DFT results

Y3RuPt2 (P4/mmm) / DFT (r2SCAN) / Re ε_r at 633 nm wavelength -6.8 / imaginary part of the dielectric function at 633 nm 14
YbOCl (ytterbium oxide chloride) (#166) / r2SCAN+rVV10 shifted to the HSE06 gap / real part of the refractive index at 589 nm with the electric field perpendicular to c 1.83 / refractive index along the c axis at 589 nm 1.82
Er2Ni2Sn (P4/mbm) / DFT (r2SCAN) / 400–700 nm absorption cross section per volume of a sphere in water in the small-particle limit 17 μm²/μm³ / 700–1350 nm absorption cross section per volume of a sphere in water in the small-particle limit 5.2 μm²/μm³
CaGa6 (#123) / DFT (r2SCAN) / Re ε_r at 633 nm wavelength -1.2 / imaginary part of the dielectric function at 633 nm 35
AuCr4InS8 (#216) / DFT (r2SCAN) / VB effective density of states at 300 K 2.7e+20 cm⁻³ / separation of the two highest valence bands in the VBM spin channel 0.00 eV / absolute energy difference between the majority- and minority-spin VBMs 0.04 eV
Dy6FeTe2 (#189) / r2SCAN+rVV10 / number of electrons in occupied 5d states per Dy atom 2.2 / dysprosium 5d band centre (filled states only, Fermi level at zero) -1.70 eV / number of electrons in occupied 3d states per Fe atom 6.7 / iron 3d band centre (filled states only, Fermi level at zero) -2.40 eV / number of electrons in occupied 5s states per Te atom 1.6 / tellurium 5s band centre (filled states only, Fermi level at zero) -12.64 eV
Al3IrRh2 (#123) / DFT (r2SCAN) / average volume per atom 13.3 Å³/atom
Ag7CrF12 (R-3) / r2SCAN+U / DOS at E_F 0.29 per eV per atom
AgGe5Te6 (#12) / r2SCAN+rVV10 / 400–700 nm absorption cross section per volume of a sphere in water in the small-particle limit 7.2 μm²/μm³ / 700–1350 nm absorption cross section per volume of a sphere in water in the small-particle limit 1.9 μm²/μm³
Ga2Ir3Ti (#65) / DFT (r2SCAN) / mean Bader basin volume V_Bader of Ti 8.4 Å^3 / mean Bader basin volume V_Bader of Ir 18.8 Å^3 / mean Bader basin volume V_Bader of Ga 10.3 Å^3
RhRu3V4 (#123) / DFT (r2SCAN) / V–Ru nearest-neighbor distance 2.56 angstrom / V–Rh nearest-neighbor distance 2.67 angstrom
CFeMgMn2 (#123) / DFT (r2SCAN) / magnetic moment 0.00 μB per atom
Ag2F8LuNa (#97) / hybrid DFT (HSE06) / largest sphere-integrated Ag moment magnitude 0.63 Bohr magnetons
FeMo2W8 (#12) / DFT (r2SCAN) / maximum spin moment within an atomic sphere 2.68 Bohr magnetons
NiC2N2H4S4 (#14) / r2SCAN+rVV10 / m_e* at 10° from [101] 3.9 mₑ / m_e* at 7° from [10−1] 5.2 mₑ / b-axis electron effective mass 8.8 mₑ
Al3FeSi2Ti3 (#189) / DFT (r2SCAN) (remark: metallic, and in good metals electrons carry most of the heat) / K/G 1.63 / longitudinal acoustic velocity 7.55 km/s / sound velocity v_T (shear mode) 4.39 km/s / mean acoustic wave velocity 4.87 km/s / θ_D 591 K / minimum lattice thermal conductivity κ_min 1.5 W/m-K